Compound & Symmetry & Case & Functional & Work function [eV] \\
\hline
MoTaO4(110) & I4_1md & 4.9 Å film & MS0 & 5.43 \\
Ni5Co(001) & P2/m & 12.0 Å film & PBEsol & 5.13 \\
HfFe4Ge6 & I-42m & (001) surface, 8.6 Å film & r2SCAN & 5.11 \\
AlLa3Mg(001) & Cmcm & 10.9 Å film & TM & 3.26 \\
ZrRu2Si2 & I4/mmm & (100) surface, 6.1 Å film & r2SCAN & 4.63 \\
AlTi4SiC2(11-20) & P-6m2 & 4.5 Å film & N12 & 3.26 \\
Sr3Al2Si2 & Immm & (010) surface, 9.5 Å film & HSEsol & 3.24 \\
In2CuNi2(10-10) & P-3m1 & 14.3 Å film & HSE06 & 4.25 \\
ZnRu5Nb4(110) & P4/mmm & 6.7 Å film & r2SCAN+D3(BJ)-ATM & 4.58 \\
GaNb(001) & I4_1/amd & 4.9 Å film & TM & 3.97 \\
CuAl2-type NiTa2(100) & - & 9.2 Å film & mBEEF & 3.71 \\
LaRuNiAs2 & P4/nmm & (100) surface, 6.4 Å film & BEEF-vdW & 4.14 \\